DFT results

CdPbSSe (space group No. 160), at 2 GPa | PET-OMat-S (machine-learned potential) | average volume per atom: 24.4 Å3/atom
BiCsO<sub>8</sub>Re<sub>2</sub> (space group No. 164) | PET-OMAD-S (machine-learned potential) | average volume per atom: 22.2 Å3/atom